Computed values

BAs [F4̄3m, no. 216], Au substituting for B at the B core of a 30° Shockley partial, Burgers vector 1/6⟨112⟩, line along ⟨110⟩, glide plane (111), core structure: glide set, with its core atoms paired along the line, one defect per 13.5 Å of line
functional: r2SCAN
nearest-neighbor distance of Au in bulk, q = -1: 2.35 Å
net charge on the gold atom from Löwdin population analysis, for the bulk defect with total charge -1: 0.70 e
local magnetic moment of Au in the bulk host, charge state -1 (Hirshfeld partitioning): 0.22 μB

Si [Fd3̄m, no. 227], substitutional Au on the Si site at the 90° Shockley partial dislocation, Burgers vector 1/6⟨112⟩, line along ⟨110⟩, glide plane (111), core structure: glide set, with the single-period reconstruction, one defect per 15.4 Å of line
functional: r2SCAN
shortest bond length of Au at the dislocation core in the 0 charge state: 2.39 Å
net atomic charge of Au at the dislocation core from Löwdin population analysis, charge state 0: 0.69 e
Hirshfeld-projected atomic moment of gold at the dislocation core for defect charge 0: 0.15 μB
distance r from the core center, most stable site, charge state 0: 1.2 Å
Voronoi excess volume, before segregation, of its most favourable core site at charge 0: -1.2 %

additional Au atom in organosilicate glass (SiCOH) with a 25% fraction of CH₂ bridging groups, defect charge +3, energetically preferred site of each cell, arithmetic mean over cells
functional: r2SCAN
remark: this method missed its lab check; the glass is a bond-switching model
separation of the gold atom from its closest neighbor: 2.04 Å